Crystal; System; Method; Remark; Result
F at the coincidence-site interface joining Mo(110) to TiN(001); most stable interstitial site, one solute atom per 0.84 nm², matched at 12:10 surface cells, rotated by 26.2°, TiN strained by -1.9% and -4.1%; DFT-r2SCAN; "not checked against measurements; an idealized interface, with no sites tried inside the TiN"; segregation energy relative to a substitutional site in bulk Mo (negative = favorable segregation) -3.24 eV
bcc Mo symmetric tilt Σ9 (114)/[1-10] GB with Pt solute; substitutional at a Mo site 1.3 Å from the GB plane, one solute per 0.84 nm²; DFT-r2SCAN; this method missed its lab check; segregation energy relative to a substitutional site in bulk Mo (negative = favorable segregation) -1.03 eV
Si segregant at the O-terminated Mo(110)/SiO₂(0001) coincidence interface (SiO₂ as α-quartz); substituting for Mo 0.8 Å from the interface plane, one solute atom per 1.19 nm², matched at 17:6 surface cells, rotated by 4.7°, SiO₂ strained by -0.9% and -4.3%; DFT-r2SCAN; "not checked against measurements; an idealized interface, with no sites tried inside the SiO2; the partner has distorted"; segregation energy relative to a substitutional site in bulk Mo (negative = favorable segregation) -0.53 eV
Re at the coincidence interface of Mo(110) with β-Si3N4(0001); one solute atom per 1.05 nm², matched at 15:2 surface cells, rotated by 19.5°, Si3N4 strained by 3.6% and 1.5%; RPBE; "not checked against measurements; an idealized interface, with no sites tried inside the Si3N4"; solute segregation energy to the lowest-energy site from a substitutional site in bulk Mo (negative if bound) -0.42 eV
W impurity at the Mo(110)/bcc-Ta(110) coincidence-site-lattice interface; A = 0.63 nm² per solute, coincidence lattice of 9:8 surface meshes, azimuthal rotation 19.5°, Ta strained by 1.1% and 1.1%; RPBE; "not checked against measurements; an idealized interface, with no sites tried inside the Ta; an atom of the conductor has entered the other material"; solute segregation energy to the lowest-energy site from a substitutional site in bulk Mo (negative if bound) 0.00 eV
W-segregated Mo(110)/Ru(0001) coincidence interface; substituting on the most compressed Mo site, one solute atom per 1.05 nm², matched at 15:16 surface cells, rotated by 24.7°, Ru strained by 3% and 0.9%; DFT-r2SCAN; "not checked against measurements; an idealized interface, with no sites tried inside the Ru"; segregation energy relative to a substitutional site in bulk Mo (negative = favorable segregation) 0.03 eV
Ag at the coincidence interface of Mo(110) with Al-terminated α-Al2O3(0001); one solute atom per 0.77 nm², matched at 11:4 surface cells, rotated by 7.1°, Al2O3 strained by 2.4% and -3.9%; DFT-r2SCAN; "not checked against measurements; an idealized interface, with no sites tried inside the Al2O3; the cell's two interfaces act on each other across the thin layer"; solute segregation energy to the lowest-energy site from a substitutional site in bulk Mo (negative if bound) -1.37 eV
W at the coincidence interface of Mo(110) with N-terminated wurtzite AlN(000-1); one solute atom per 0.84 nm², matched at 6:5 surface cells, rotated by 19.5°, AlN strained by 1.4% and -0.6%; RPBE; "not checked against measurements; an idealized interface, with no sites tried inside the AlN"; solute segregation energy to the lowest-energy site from a substitutional site in bulk Mo (negative if bound) 0.00 eV